DFT results

Q: What does r2SCAN+rVV10 give for KC6O3NH2Cl2 [P-1]?
A: The mean Bader effective charge Q_B of K is 0.89 e, the mean Bader effective charge Q_B of C is 0.25 e, the mean Bader effective charge Q_B of O is -0.79 e, the mean Bader effective charge Q_B of N is 0.24 e, the mean Bader effective charge Q_B of H is 0.12 e and the mean Bader effective charge Q_B of Cl is -0.24 e.